Calculated properties

When a surface N atom (bonded to 5 Ta, and to Co of the adsorbate; 0.5 Å below the adsorbate-free surface's top heavy atom) beside intact adsorbed CoCp2 on distorted cubic TaN(100) without adsorbates (areal coverage of 0.65 per square nanometer) is calculated with r²SCAN+rVV10 (remark: the thin slab distorts; the surface is metastable, as it has a lower form; partly dissociated, with a bond stretched by over 18%), the shortest N-Ta bond distance is 2.18 Å, the max. N-Ta bond distance is 2.31 Å and the nitrogen–cobalt bond distance to the adsorbate is 1.98 Å.